Task: estimate the r2SCAN result for monoclinic Eu3(BO3)2 [C2/m, monoclinic].
Answer: enthalpy of formation -2.99 eV/atom

Task: estimate the r2SCAN+U result for triclinic MgNi2F9 [P1, triclinic] (remark: the magnetic order is undecided).
Answer: site magnetic moment (max.) 0.89 μB, net magnetization 0.09 T and min(E_non-FM) − E_FM 0.0 meV per magnetic atom

Q: What does r2SCAN+U+rVV10 give for triclinic Cs3CoO3I [P-1, triclinic]?
A: The site magnetic moment (max.) is 0.94 μB, the net magnetization is 0.00 T and the min(E_non-FM) − E_FM is -8.4 meV per magnetic atom.

Task: estimate the PBEsol result for U2W3Si4 [P21/c].
Answer: f → unoccupied band transition energy within Hubbard-I 2.9 eV